According to PBEsol, LuScP2O8 (I-4m2) has a bulk modulus of 160 GPa.
At the PBEsol level, RhAl₃ (P-6m2, #187) shows a bulk modulus of 111 GPa.
At the PET-OMAD-S (machine-learned potential) level, TiNi2Sn (Fm-3m) (at 6 GPa) shows a bulk modulus of 187 GPa.
At the PET-OMAD-S (machine-learned potential) level, Hf2NbCN2 (I4mm) shows a bulk modulus of 261 GPa.
According to r2SCAN, hcp scandium (P6₃/mmc, #194) has a bulk modulus of 55 GPa. Measurements on Sc (P63/mmc) find a bulk modulus of 56.7 GPa (298 K).
According to PBE, rock-salt strontium sulfide (Fm-3m, #225) has a bulk modulus of 49 GPa. Experiment gives SrS (Fm-3m) a bulk modulus of 58 GPa.
At the LDA level, Zr₂CN (P4/mmm, #123) shows a bulk modulus of 266 GPa.
According to MACE-MPA-0 (machine-learned potential), TiTaC₂ (P4/mmm, #123) has a bulk modulus of 322 GPa.
According to PBEsol, Y4BiAs3 (Pm-3m) has a bulk modulus of 75 GPa.
At the r2SCAN level, niobium carbide (NbC) (P6₃/mmc, #194) shows a bulk modulus of 307 GPa. Measurements on NbC (NaCl type, Fm-3m) find a bulk modulus of 311 GPa.
At the PBEsol level, InBN₂ (P-4m2, #115) shows a bulk modulus of 219 GPa.
According to PBE, ordered Ta₀.₅Nb₀.₅ (Pm-3m, #221) has a bulk modulus of 183 GPa.
At the PBE level, niobium (Nb) (at 3 GPa) shows a bulk modulus of 179 GPa. In experiments on Nb (bcc, Im-3m) at ambient pressure, the bulk modulus is 170 GPa.
At the PET-OMAD-S (machine-learned potential) level, hexagonal close-packed rhenium shows a bulk modulus of 331 GPa. Measurements on it find a bulk modulus of 372 GPa (298 K, isothermal).
According to PBEsol, LaIr₂ (Fd-3m, #227) has a bulk modulus of 196 GPa.
At the PET-OMAD-S (machine-learned potential) level, cubic perovskite CsCdF3 (Pm-3m) shows a bulk modulus of 62 GPa. In the lab, CsCdF3 (Pm-3m) shows a bulk modulus of 63.31 GPa (perovskite (cubic), 298 K, adiabatic, ultrasonic pulse).
According to PET-OMat-S (machine-learned potential), Nb3Ru2Al (P4/mmm) has a bulk modulus of 174 GPa.
According to PBE, K₄ZnAsP (R3m, #160) has a bulk modulus of 16 GPa.
At the PBEsol level, MgAg₂In (Fm-3m, #225) shows a bulk modulus of 84 GPa.
At the optB88-vdW level, TiSi (Fm-3m) shows a bulk modulus of 114 GPa.
According to PBEsol, IrRh₃Al₄ (Im-3m, #229) has a bulk modulus of 222 GPa.
At the PET-OMAD-S (machine-learned potential) level, NaLaO2 (R-3m) shows a bulk modulus of 185 GPa.
At the PET-MAD-S 1.6 (machine-learned potential) level, ordered W₀.₅Mo₀.₅Si₂ (Cmmm, #65) shows a bulk modulus of 197 GPa.
At the PET-OMAD-S (machine-learned potential) level, InAl2NAs2 (I-4m2) shows a bulk modulus of 87 GPa.